DFT results

formula & space group & system & functional & atomic volume [Å3/atom] \\
\hline
Ba3ZrSn2O9 & Cmmm & (001) biaxial strain, ε = -1.5% & DFT-PBE & 14.5 \\
ordered Mg0.5Zn0.5Se & P3m1 & - & DFT-PBE & 25.2 \\